Within DFT-r2SCAN, Co1 V4 Zn4 (I4/mmm) (on the lattice of V4CoNi4) is found to have a mean nearest-neighbour (NN) spacing of 2.488 Å and an average distance from the Zn site to its 12 nearest neighbors of 2.536 Å.

C1 In2 S1 (I-42d) (+4.5% uniaxial strain along [110], other dimensions held) was studied in DFT-r2SCAN, where its hole eff. mass (directional harmonic avg.) equals 0.180 m_0, its median photon energy of the optical transitions equals 4.634 eV, its E_strain equals 17.17 meV/atom and its tension-positive uniaxial stress equals 5.760 GPa.

N2 Ni1 O1 Sr3 (P4/mmm) (-0.75% biaxial strain in the (001) plane) was studied in DFT-PBEsol, where its volume equals 17.3 Å^3/atom.

Al2 Co1 Cr1 Pt2 Ti2 (Pmmm) was studied in DFT-PBEsol, where its volume equals 13.6 Å^3/atom.

Within DFT-PBEsol, Co2 Ni3 Pd2 (Cm) is found to have a density of states N(E) averaged over approximately EF ± 0.2 eV of 1.130 states/eV per atom, a spin polarization P close to the Fermi level of -75.73 %, a G_VRH of 94.82 GPa, a polycrystalline Young's modulus (Hill) of 248.6 GPa, a max. atomic spin moment ms of 1.887 μ_B and a VRH Poisson's ratio of 0.311.

Within DFT-r2SCAN, Au1 In2 (Pnma) (+1% biaxial strain in the (010) plane) is found to have an E_strain of 1.191 meV/atom and an average of the two in-plane principal stresses (tension taken as positive) of 0.773 GPa.

Within DFT-PBEsol, Co2 Hf3 Ni3 (P-62m) is found to have a density of states N(E) averaged over approximately EF ± 0.2 eV of 0.675 states/eV per atom.

As1 F6 Mo1 (R-3) was studied in r2SCAN50, where its strong-absorption edge at α = 10 × 10⁴ cm⁻¹ equals 8.008 eV, its reflectivity at 589 nm equals 4.712 %, its index of refraction at 589 nm equals 1.554, its extinction coefficient at 589 nm equals 0.000, its index of refraction at 193 nm equals 1.682 and its extinction coefficient at 193 nm equals 0.000.

Within GFN1-xTB (tight binding), C1 Ge3 Pb1 Si3 (P3m1) is found to have a volume of 21.6 Å^3/atom.

As3 Ga1 In6 P4 (R3m) was studied in PET-OMAD-S (machine-learned potential) (remark: without LO-TO splitting), where its highest-frequency Γ mode without LO–TO splitting equals 325 cm^-1.

Within optPBE-vdW, Cr1 Mn1 O8 Sb2 (Cmmm) (+2.25% shear strain between [010] and [100]) is found to have a density of states N(E) averaged over approximately EF ± 0.4 eV of 0.192 states/eV per atom, a spin polarization P close to the Fermi level of 55.99 % and a max. atomic spin moment ms of 3.512 μ_B.

Within DFT-r2SCAN, MnNi2Li (Fm-3m) is found to have an E_form of -0.08 eV atom⁻¹.

Within DFT (LDA), Cs2 F6 Li1 Rh1 (Fm-3m) is found to have an E_form of -2.56 eV atom⁻¹.

Within EAM (force field), Al5 Co1 Ni1 Ta1 (Pmm2) (remark: doubtful: it relaxed to a cell whose proportions differ from the given one's by over 8%) is found to have a bulk elastic modulus of 96 GPa.

Ni7 Ta1 (P-6m2) was studied in LDA (VWN), where its density of states N(E) averaged over approximately EF ± 0.2 eV equals 1.361 states/eV per atom.

Tl1 Zr5 (Cmmm) (+2.4% biaxial strain in the (010) plane) was studied in PET-OMAD-S (machine-learned potential), where its volume equals 22.3 Å^3/atom.

AgCuHgSnTe4 (I-4) (+3% uniaxial strain along [100]) was studied in SevenNet-0 (machine-learned potential), where its volume equals 33.1 Å^3/atom.

C5H13Cl3N2Zn (P21) (at 4 GPa) was studied in rVV10, where its electron effective mass equals 1.33 m_0.

Within DFT-HSE06, Ta3MoN2 (P-3m1) (P-3m1 order with 12% unlike pairs) (remark: doubtful: it includes the strain energy of another functional's geometry) is found to have an E_form of -0.67 eV atom⁻¹.

Mg1 Te2 Zr1 (P6_3/mmc) was studied in PET-OMat-S (machine-learned potential), where its volume equals 25.3 Å^3/atom.

CuAgZnBr4 (P1) (P1 order with 67% unlike pairs) was studied in GW (G0W0 from r2SCAN), where its calculated VBM–CBM gap equals 2.55 eV.

S4 Se1 Te1 Ti3 (P3m1) was studied in r2SCAN+D3(BJ), where its density of states N(E) averaged over approximately EF ± 0.2 eV equals 0.311 states/eV per atom.

Al1 Co4 Mn2 Si1 (R-3m) was studied in PBEsol+DMFT, where its largest lasting magnetic moment of any d shell in the paramagnetic regime equals 3.285 μ_B and its maximum instantaneous local moment of a d shell equals 3.492 μ_B.

Au4 Ti1 (I4/m) (+3% uniaxial strain along [110]) was studied in DFT-HSE06, where its volume equals 17.0 Å^3/atom.

Mo1 S2 Se4 V2 (P3m1) was studied in r2SCAN+rVV10, where its max. atomic spin moment ms equals 1.095 μ_B and its median photon energy of the optical transitions equals 3.153 eV.

Ba3 Co1 (Cmmm) was studied in DFT-PBEsol (remark: without LO-TO splitting), where its highest-frequency Γ mode without LO–TO splitting equals 96 cm^-1.

Within RPA@r2SCAN, Se4 W1 Zr1 (Cmm2) is found to have an E_form of -0.86 eV atom⁻¹.

Within WC, Mg1 S6 Zn5 (C222) is found to have a strong-absorption edge at α = 10 × 10⁴ cm⁻¹ of 3.599 eV, a reflectivity at 589 nm of 21.48 %, an index of refraction at 589 nm of 2.728, an extinction coefficient at 589 nm of 0.006, an index of refraction at 193 nm of 2.140 and an extinction coefficient at 193 nm of 2.117.

PbCd3SeTe3 (Pmm2) (+1% biaxial strain in the (001) plane) was studied in HLE17 (remark: doubtful), where its hole eff. mass (directional harmonic avg.) equals 1.104 m_0.

Co4 Ir1 Zr1 (F-43m) was studied in PBEsol+SOC, where its density of states N(E) averaged over approximately EF ± 0.2 eV equals 1.276 states/eV per atom, its max. atomic spin moment ms equals 1.427 μ_B and its largest magnitude of the atomic orbital moment μL equals 0.101 μ_B.

Al4 Rh1 Sc1 Sn1 (P4/mmm) (-1% biaxial strain in the (100) plane) was studied in SOGGA, where its density of states N(E) averaged over approximately EF ± 0.2 eV equals 0.338 states/eV per atom, its E_strain equals 2.667 meV/atom and its average of the two in-plane principal stresses (tension taken as positive) equals -2.396 GPa.

NaClF (I4/mmm) (-0.8% biaxial strain in the (110) plane) was studied in DFT-HSE06, where its calculated VBM–CBM gap equals 3.67 eV.